cubic Ba-Sr compound BaSr in Pm$\bar{3}$m | DFT-PBEsol | density 3.394 g/cm³ | mean distance to the nearest neighbour 4.150 Å | mean distance from Ba to its 8 nearest neighbours 4.150 Å | mean distance from Sr to its 8 nearest neighbours 4.150 Å